First-principles data

Within DFT (PBEsol), tI16-B2CO is found to have an electron effective mass of 0.44 m0. C2H2N2O [Pnma] was studied in r2SCAN+rVV10 (remark: doubtful), where its electron effective mass equals 4.72 m0.